## Ir2PtNiAl4 in P4mm, (110) surface, 10.4 Å film
r2SCAN results
mean NN distance: 2.516 Å
slab thickness d between the centres of the outermost atoms: 8.719 Å
smallest interatomic separation: 2.401 Å